Simulation summary

| crystal | symmetry | theory | result |
|---|---|---|---|
| Sr2CuSe2O6Cl2 | #14 | r2SCAN meta-GGA | bulk modulus 55 GPa |
| La4AgN2 | Cmcm | r2SCAN meta-GGA | formation energy -0.88 eV atom⁻¹ |